Calculations on a Zn atom occupying a B lattice site in cubic boron nitride (charge 0, spin 1/2, about C3v symmetry, nucleus: B with 4 N at 1.56 to 1.57 Å, 2.78 Å from the atom with the most spin, mean of 3 alike) with HSE06 yield a CQ(¹¹B) of -0.12 MHz, a Voronoi spin population of the atom of -0.003 electrons, an integrated s spin density inside the atomic PAW sphere of -0.001 electrons and an atomic p spin population ρp (PAW sphere) of -0.002 electrons.